With r²SCAN, we obtain for the orthorhombic As2 Ga1 In4 P3(100) surface [Imm2] (8.3 Å film) a theoretical E<sub>g</sub>^dir of 1.527 eV.
With r²SCAN, we obtain for the (010) surface of Ga4P3Sb [Cm] (5.9 Å film) a theoretical E<sub>g</sub>^dir of 0.649 eV.
Calculations on the (100) surface of FeAsTe [P21/c] (11.2 Å film) with HSE yield a theoretical E<sub>g</sub>^dir of 1.493 eV.
With mBEEF, we obtain for a 2D sheet of monoclinic Hf3 S2 Se2 Te2 [C2] (1 layer) a theoretical E<sub>g</sub>^dir of 1.467 eV.
Calculations on a thin (001)-oriented layer of Ca1 O2 (about 14 Å thick, with Mg for the outermost Ca) with HISS yield a theoretical E<sub>g</sub>^dir of 5.211 eV.
In experiments on bulk InN (wurtzite, P63mc), the band gap is 0.7 eV (298 K, approximate). With GGA-PBEsol, we obtain for the hexagonal InN(10-10) surface (12.3 Å film) a theoretical E<sub>g</sub>^dir of 0.215 eV.
With HSEsol, we obtain for the tetragonal CsAgCl<sub>2</sub>(100) surface (9.9 Å film) a theoretical E<sub>g</sub>^dir of 4.010 eV.
With r²SCAN+rVV10+SOC, we obtain for the ilmenite-type CaSnO<sub>3</sub>(10-11) surface (9.1 Å film) a theoretical E<sub>g</sub>^dir of 2.804 eV.
With HISS, we obtain for monoclinic Ba1 C2 Ca1 O6 [P2<sub>1</sub>/m] a theoretical E<sub>g</sub>^dir of 7.773 eV.
Calculations on orthorhombic Mo2 S3 Se1 [Pmc2<sub>1</sub>] with vdW-DF3-opt2 yield a theoretical E<sub>g</sub>^dir of 1.431 eV.
With r²SCAN+D3(BJ), we obtain for a sheet of NbSe2Cl2 [P-1] (2 layers) a theoretical E<sub>g</sub>^dir of 1.305 eV.
With HSEsol, we obtain for the monoclinic Ge4 Se1 Te3(110) surface [P2/c] (10.4 Å film) (remark: doubtful: the cells may differ in a second way, such as a distortion that only some of them made, so their differences needn't come from the stated change) a theoretical E<sub>g</sub>^dir of 1.265 eV.
Calculations on the monoclinic F6 Li1 V1(010) surface [C2/m] (10.8 Å film) with GGA-PBEsol yield a theoretical E<sub>g</sub>^dir of 2.679 eV.
With rev-vdW-DF2, we obtain for the orthorhombic Li2 O1(001) surface [Pnma] (8.7 Å film) a theoretical E<sub>g</sub>^dir of 2.539 eV.
Calculations on the tetragonal Ag2 Mg1 S4 Ti1(100) surface [I-4] (8.5 Å film) with HSE yield a theoretical E<sub>g</sub>^dir of 2.208 eV.
With sX-LDA, we obtain for orthorhombic As1 Sb1 Te3 [Pnma] a theoretical E<sub>g</sub>^dir of 0.681 eV.